Simulation summary

| Compound | Case | Theory | Remark | Standard Gibbs energy change at 25 °C [kJ/mol] |
|---|---|---|---|---|
| aqueous conversion of [Cu(C10H8N2)(H2O)4]²⁺ (octahedral, doublet, ligand bound by 2 ring N) to [Cu(C10H8N2)(H2O)3]²⁺ (square pyramidal, doublet, ligand bound by 2 ring N) | balanced by liquid water; ligand, in any protonation state: 2,2′-bipyridine | LC-ωPBE-D3(BJ)/SMD//B3LYP-D4 with no outer waters | not checked against measurements | 0.7 |